{"formula": "Sn2Ge4Te7", "sg": "R-3m, #166", "case": "neutral Te vacancy", "xc": "r²SCAN+rVV10", "net magnetic moment of the vacancy supercell relative to the pristine supercell [μB]": 0.00}
{"formula": "ordered Ga0.25Al0.75Sb", "sg": "P-43m, #215", "xc": "HSE06", "calculated minimum direct band gap [eV]": 1.33, "calculated band gap in the presence of spin-orbit coupling [eV]": 0.87}
{"formula": "CuFe(NO)(CN)5", "sg": "I4mm", "xc": "r²SCAN+rVV10", "net magnetization [μB per atom]": 0.00}
{"formula": "KAg", "sg": "R-3m, #166", "xc": "r²SCAN", "E_f [eV per atom]": 0.04}
{"formula": "NbMn2Ni9", "sg": "P4/mmm, #123", "xc": "r²SCAN", "theoretical density [g/cm³]": 8.78, "energy above the lowest-energy combination of other phases [meV atom⁻¹]": 15, "energy of cohesion [eV per atom]": 4.78, "density of states at the Fermi level [per eV per atom]": 0.52}
{"formula": "GaGeO3", "sg": "P-31m", "xc": "r²SCAN", "E_f [eV per atom]": -1.80}
{"formula": "Ca3La3Pt4", "sg": "R-3, #148", "xc": "r²SCAN+rVV10", "volume per atom [Å³/atom]": 26.2}
{"formula": "1T'-TaTe2", "sg": "C2/m, #12", "case": "nonmagnetic calculation", "xc": "r²SCAN+rVV10", "E_f [eV per atom]": -0.43}
{"formula": "ThHOCl", "sg": "R-3m", "case": "(0001) surface", "xc": "r²SCAN+rVV10", "χ (semilocal DFT) [eV]": 3.76, "VBM depth below vacuum (semi-local functional) [eV]": 7.83}
{"formula": "Bi2Ti4O11", "sg": "C2/c", "xc": "HSE06 with spin-orbit coupling where it matters, at 300 K", "density of states effective mass for electrons mde with the HSE06 hybrid functional [m0]": 2.37}
{"formula": "α-Si3N4", "case": "native Si interstitial", "xc": "r²SCAN", "binding energy of a single interstitial Si atom [eV]": -6.20, "ΔV_rel(Si_i) [Å^3]": 7.5, "Si-induced change in net cell magnetic moment (one atom added) [μB]": 2}
{"formula": "B2 CaHg", "case": "(211) face", "xc": "r²SCAN+rVV10", "E_vac − EF [eV]": 3.11}
{"formula": "Ta2Fe7", "sg": "Fmmm, #69", "case": "(100) face", "xc": "r²SCAN", "γ_surf [J/m2]": 2.69}
{"formula": "Pt3Si", "sg": "Pnma", "case": "(031) surface", "xc": "r²SCAN", "E_vac − EF [eV]": 5.31}
{"formula": "Sc3S2", "sg": "R-3m, #166", "xc": "r²SCAN", "volume per atom [Å³/atom]": 19.6}
{"formula": "Cu16In7Al8BSe16S16", "sg": "P1, #1", "xc": "r²SCANh", "net magnetization [μB per atom]": 0.00}
{"formula": "Rb2WF6", "sg": "P-3m1, #164", "xc": "HSE06", "calculated E_gap [eV]": 1.96}
{"formula": "CdAlSbTe", "sg": "Pmn21, #31", "xc": "HSE06+D3", "volume per atom [Å³/atom]": 30.5}
{"formula": "LiNdS2", "sg": "P21/c, #14", "xc": "r²SCAN+rVV10", "theoretical density [g/cm³]": 4.37, "energy above the lowest-energy combination of other phases [meV atom⁻¹]": 7}
{"formula": "BiScO4", "sg": "I41md", "xc": "r²SCAN+rVV10", "calculated E_gap [eV]": 0.42}
{"formula": "Mg2IrCu3", "sg": "R-3m, #166", "case": "(10-11) face", "xc": "PBEsol", "E_vac − EF [eV]": 3.63}
{"formula": "Y2SiTe", "sg": "R-3m, #166", "xc": "r²SCAN+rVV10", "elongation of the equilibrium crystal habit": 1, "flatness of the Wulff construction": 1.01, "largest {hkl} Wulff area fraction [%]": 95, "average surface energy of the equilibrium crystal shape [J/m2]": 0.83, "energy of formation of a 5 nm nanocrystal [eV per atom]": -1.102, "sphericity Ψ of the equilibrium particle shape": 0.821}
{"formula": "Ag2HgSnTeS3", "sg": "Cm, #8", "case": "H at an interstitial site", "xc": "a hydrogen-like model (on r²SCAN+rVV10's band mass)", "remark": "a hydrogen-like estimate", "depth of the defect's deepest level from the nearer band edge [eV]": 0.01, "donor level below the CBM [eV]": 0.01}
{"formula": "hcp Zr", "case": "(11-22) face", "measured": "Zr (α (hcp), P63/mmc): mean surface energy = 1.9 J/m²", "xc": "r²SCAN", "γ_surf [J/m2]": 1.88}